Simulation summary

HCO(ads) on Mo(321) with an initial acetylacetonate coverage of 1.8 per nm², 1.67 nm² cell, acac: acetylacetonate; optB88-vdW//rev-vdW-DF2 (remark: the same calculation in rev-vdW-DF2 missed its lab check on clean surfaces; the layer has a lower arrangement that the search missed; the clean surface's cell may differ in width); adsorption energy difference from the bare surface (positive if weaker): -0.02 eV
AlI3/Al3Sc(111) adsorption system (Al/Sc-terminated, 4.3 N(CH3)2/nm² preadsorbed), surface cell area 1.16 nm²; optB88-vdW//rev-vdW-DF2 (remark: the same calculation in rev-vdW-DF2 missed its lab check on clean surfaces; an adsorbed state may be short-lived; it binds differently on the clean surface); adsorption energy difference from the bare surface (positive if weaker): 1.60 eV
adsorbed H atom on the (0001) surface of Ru precovered with 1.9 CF3C(O)CHC(O)CF3 per nm², 1.59 nm² cell, hfac: hexafluoroacetylacetonate; RPBE//rev-vdW-DF2 (remark: the same calculation in rev-vdW-DF2 missed its lab check on clean surfaces; the clean surface's cell may differ in width); adsorption energy difference from the bare surface (positive if weaker): -0.11 eV
SiH3 adsorbed on silicon-terminated RhSi(011) with the MnP structure (lattice axes b < a < c) and a precoverage of 8.8 Cl per nm², surface cell area 1.58 nm²; optB88-vdW//rev-vdW-DF2 (remark: the same calculation in rev-vdW-DF2 missed its lab check on clean surfaces; an adsorbed state may be short-lived); adsorption energy difference from the bare surface (positive if weaker): 0.31 eV
WO2Cl2 adsorbed on Si-terminated tetragonal WSi2(112) precovered with 12.9 O per nm², 1.24 nm² cell; rev-vdW-DF2 (remark: this method missed its lab check on clean surfaces; the surface itself rearranges; an adsorbed state may be short-lived; it may split as it lands; may include a further rebuilding of the surface; it binds differently on the clean surface); adsorption energy difference from the bare surface (positive if weaker): 1.88 eV
SiH3SiH2SiH2 adsorbed on Si-terminated IrSi(011) (axes b < a < c) precovered with 4.4 PF3 per nm², 1.57 nm² cell; RPBE//rev-vdW-DF2 (remark: the same calculation in rev-vdW-DF2 missed its lab check on clean surfaces; an adsorbate has partly split; an adsorbed state may be short-lived); adsorption energy difference from the bare surface (positive if weaker): 2.21 eV
NO adsorbed on Ir(111) precovered with 1.9 (Cp) per nm², 1.61 nm² cell; RPBE//rev-vdW-DF2 (remark: the same calculation in rev-vdW-DF2 missed its lab check on clean surfaces; the layer has a lower arrangement that the search missed; the clean surface's cell may differ in width); adsorption energy difference from the bare surface (positive if weaker): 0.04 eV
SiH2Cl2 adsorbed on Ru/Si-terminated CsCl-type RuSi(110) precovered with 6.2 CO per nm², 0.97 nm² cell; optB88-vdW//rev-vdW-DF2 (remark: the same calculation in rev-vdW-DF2 missed its lab check on clean surfaces; an adsorbed state may be short-lived; it may split as it lands); adsorption energy difference from the bare surface (positive if weaker): 0.52 eV
SiH3Cl* on Cl-precovered Ni-terminated δ-Ni2Si(100) (cell axes ordered b < a < c, 5.7 Cl per nm²), surface cell area 1.05 nm²; rev-vdW-DF2 (remark: this method missed its lab check on clean surfaces; the layer rearranges into a higher form than its reference, and a lower one may exist; it may split as it lands); adsorption energy difference from the bare surface (positive if weaker): 0.43 eV
SiH2I2 on Si-terminated C54 TiSi2(111) with preadsorbed N(CH3)2 (3.7 nm⁻²), surface cell area 1.36 nm²; rev-vdW-DF2 (remark: this method missed its lab check on clean surfaces; it may split as it lands; a pose with a barely broken bond is lower; an adsorbed state may be short-lived; it binds differently on the clean surface); adsorption energy difference from the bare surface (positive if weaker): 0.08 eV
SiH3SiHSiH3 adsorbed on Ni/Si-terminated NiSi(111) precovered with 1.9 Me-amd per nm², 1.54 nm² cell, Me-amd: N,N'-dimethylacetamidinate; r2SCAN+rVV10//rev-vdW-DF2 (remark: the same calculation in rev-vdW-DF2 missed its lab check on clean surfaces; the layer rearranges into a higher form than its reference, and a lower one may exist; the search may have missed a lower arrangement of the layer; the clean surface's cell may differ in width); adsorption energy difference from the bare surface (positive if weaker): 0.27 eV
Cu(dmap) adsorbed on Al-terminated θ-CuAl2(001) precovered with 10.9 O per nm², 1.83 nm² cell, dmap: 1-dimethylamino-2-propoxide; r2SCAN+rVV10//rev-vdW-DF2 (remark: the same calculation in rev-vdW-DF2 missed its lab check on clean surfaces; the surface itself rearranges; the layer rearranges into a lower form than its reference; the clean surface's cell may differ in width; it binds differently on the clean surface); adsorption energy difference from the bare surface (positive if weaker): 0.14 eV
SiHCl3 adsorbed on Si-terminated PtSi(011) (axes b < a < c) with 17.7 Pt per nm² adsorbed beforehand, surface cell area 1.58 nm²; r2SCAN+rVV10//rev-vdW-DF2 (remark: the same calculation in rev-vdW-DF2 missed its lab check on clean surfaces; an adsorbed state may be short-lived; it may split as it lands; it binds differently on the clean surface); adsorption energy difference from the bare surface (positive if weaker): -0.41 eV
AlH(CH3)2 adsorbed on Al-terminated γ-TiAl(110) precovered with 10.2 CH3 per nm², surface cell area 1.37 nm²; RPBE//rev-vdW-DF2 (remark: the same calculation in rev-vdW-DF2 missed its lab check on clean surfaces; the surface itself rearranges; an adsorbed state may be short-lived; it may split as it lands; the layer has a lower arrangement that the search missed; may include a further rebuilding of the surface; it binds differently on the clean surface); adsorption energy difference from the bare surface (positive if weaker): 0.97 eV
SiHI2 adsorbed on Si-terminated Mo3Si(110) precovered with 14.8 F per nm², 1.35 nm² cell; rev-vdW-DF2 (remark: this method missed its lab check on clean surfaces; the surface itself rearranges; the layer rearranges into a higher form than its reference, and a lower one may exist; an adsorbed state may be short-lived; the layer has a lower arrangement that the search missed; may include a further rebuilding of the surface); adsorption energy difference from the bare surface (positive if weaker): 1.88 eV
NH2 on EtCp-precovered Rh(211) (1.7 EtCp/nm²), surface cell area 1.78 nm²; RPBE//rev-vdW-DF2 (remark: the same calculation in rev-vdW-DF2 missed its lab check on clean surfaces; the clean surface's cell may differ in width); adsorption energy difference from the bare surface (positive if weaker): 0.10 eV
Al(CH3)2Cl adsorbed on Al-terminated RuAl(100) precovered with 6.5 CH3 per nm², 1.07 nm² cell; RPBE//rev-vdW-DF2 (remark: the same calculation in rev-vdW-DF2 missed its lab check on clean surfaces; an adsorbed state may be short-lived; it binds differently on the clean surface); adsorption energy difference from the bare surface (positive if weaker): 1.02 eV
Al(N(CH3)2)3 adsorbed on Al/Ni-terminated NiAl(110) precovered with 3.0 (EtCp) per nm², surface cell area 1.64 nm²; rev-vdW-DF2 (remark: this method missed its lab check on clean surfaces; it may split as it lands; it binds differently on the clean surface); adsorption energy difference from the bare surface (positive if weaker): 1.65 eV
atomic I adsorbed on Co/Si-terminated CoSi(100) precovered with 0.6 iPr-dad per nm², 1.56 nm² cell, iPr-dad: 1,4-diisopropyl-1,4-diazabutadiene; r2SCAN+rVV10//rev-vdW-DF2 (remark: the same calculation in rev-vdW-DF2 missed its lab check on clean surfaces; the energy of spin polarization is rev-vdW-DF2's; the slab's lower magnetic state isn't used; the clean surface's cell may differ in width); adsorption energy difference from the bare surface (positive if weaker): -0.18 eV
NbCl5/Si-terminated NbSi2(10-12) with an Cl precoverage of 7.8 nm⁻², surface cell area 1.53 nm²; RPBE//rev-vdW-DF2 (remark: the same calculation in rev-vdW-DF2 missed its lab check on clean surfaces; the surface itself rearranges; it may split as it lands; the layer has a lower arrangement that the search missed; the clean surface was searched harder than the layer; it binds differently on the clean surface); adsorption energy difference from the bare surface (positive if weaker): 1.15 eV
SiH3SiH2SiH2 adsorbed on Si-terminated tetragonal MoSi2(112) precovered with 3.6 (Cp) per nm², 1.65 nm² cell; optB88-vdW//rev-vdW-DF2 (remark: the same calculation in rev-vdW-DF2 missed its lab check on clean surfaces; the layer rearranges into a higher form than its reference, and a lower one may exist; the search may have missed a lower arrangement of the layer; the clean surface's cell may differ in width); adsorption energy difference from the bare surface (positive if weaker): 0.89 eV
SiHI2/Si-terminated CoSi2(111) with an Cl precoverage of 9.0 nm⁻², surface cell area 1.12 nm²; RPBE//rev-vdW-DF2 (remark: the same calculation in rev-vdW-DF2 missed its lab check on clean surfaces; an adsorbed state may be short-lived; may include a further rebuilding of the surface); adsorption energy difference from the bare surface (positive if weaker): 3.56 eV
Co(CO)4 adsorbed on Al/Co-terminated CoAl(110) precovered with 14.3 Al per nm², 0.91 nm² cell; optB88-vdW//rev-vdW-DF2 (remark: the same calculation in rev-vdW-DF2 missed its lab check on clean surfaces; an adsorbed state may be short-lived; it may split as it lands; the clean surface was searched harder than the layer); adsorption energy difference from the bare surface (positive if weaker): 1.21 eV
SiH4/Si-terminated NiSi2(111) with an Ni precoverage of 15.6 nm⁻², surface cell area 1.15 nm²; RPBE//rev-vdW-DF2 (remark: the same calculation in rev-vdW-DF2 missed its lab check on clean surfaces; it binds differently on the clean surface); adsorption energy difference from the bare surface (positive if weaker): -1.01 eV